Formula & System & Method & Remark & Result \\
\hline
Ga-Zn-O in the amorphous phase (Ga:Zn at. ratio 1:1) & 36 Ga atoms, pristine structure from quench run 6 & LAK on r2SCAN geometries & such values missed their lab check; a learned potential made the glass & overall mean magnitude of the ⁷¹Ga NMR quadrupolar coupling C_Q 15.0 MHz; average magnitude of C_Q(⁷¹Ga) for the 32 Ga atoms bonded to 4 O 15.2 MHz; average magnitude of C_Q(⁷¹Ga) for the 4 Ga atoms bonded to 5 O 13.6 MHz \\
amorphous Ga-Zn oxide (Ga:Zn = 1:5) & 12 Ga atoms, defect-free, quenched sample 5 & LAK on r2SCAN geometries & such values missed their lab check; a learned potential made the glass & overall mean magnitude of the ⁷¹Ga NMR quadrupolar coupling C_Q 13.7 MHz \\
a-InGaZnO (In:Ga:Zn = 5:1:6) & 6 Ga atoms, pristine structure from quench run 5 & r2SCAN with semicore states & such values missed their lab check; a learned potential made the glass & overall mean magnitude of the ⁷¹Ga NMR quadrupolar coupling C_Q 16.2 MHz; average magnitude of C_Q(⁷¹Ga) for the 5 Ga atoms bonded to 4 O 16.8 MHz \\